r2SCAN predicts that CoIr3 (P6_3/mmc) has an electronic DOS at the Fermi energy of 0.84 per eV per atom.

r2SCAN predicts that YbCuGa3 (C2/m) has an electronic DOS at the Fermi energy of 0.49 per eV per atom.

r2SCAN predicts that Ti3Bi (P2_1/m) has an electronic DOS at the Fermi energy of 1.02 per eV per atom.

r2SCAN gives TaV5Cr6 (Cmmm) an electronic DOS at the Fermi energy of 0.91 per eV per atom.

r2SCAN predicts that SrPtSn3 (I4mm) has an electronic DOS at the Fermi energy of 0.33 per eV per atom.

r2SCAN gives La6Zn5Al (Cmmm) an electronic DOS at the Fermi energy of 1.00 per eV per atom.

r2SCAN+rVV10 predicts that Ba2AlSb2 (Ibam) has an electronic DOS at the Fermi energy of 0.56 per eV per atom.

r2SCAN predicts that Au2HfAl (Fm-3m) has an electronic DOS at the Fermi energy of 0.26 per eV per atom.